formula & case & method & remark & result \\
\hline
disilicon dinitride oxide (Si$_{2}$N$_{2}$O) & Si knock-on, sinoite structure, axes c < b < a, bonded to 3 N and 1 O, 200-atom cell at 0 K, kicked along [-0.25 0.69 1], 46° from pointing at a bonded neighbour, on a line that passes 0.5 Å from the O atom 3.3 Å ahead, one trajectory after a recoil of 46.9 eV & r2SCAN molecular dynamics & - & potential energy over the perfect crystal's (at 3.77 fs) 6.24 eV; potential energy over the perfect crystal's (at 5.06 fs) 8.68 eV; potential energy over the perfect crystal's (at 7.79 fs) 11.68 eV; potential energy over the perfect crystal's (at 10.75 fs) 16.69 eV; potential energy over the perfect crystal's (at 16.8 fs) 22.89 eV; potential energy over the perfect crystal's (at 25.04 fs) 22.46 eV \\
BN & recoiling B atom, hexagonal BN structure, bonded to 3 N, 192-atom cell at 0 K, at r2SCAN+rVV10's lattice, kicked along [0.82 0.18 -1 0.92], 69° from pointing at a bonded neighbour, on a line that passes 0.7 Å from the B atom 4.3 Å ahead, one trajectory after a recoil of 35.7 eV & RPBE on r2SCAN geometries & not checked against measurements & potential energy over the perfect crystal's (at the trajectory's highest frame) 26.81 eV \\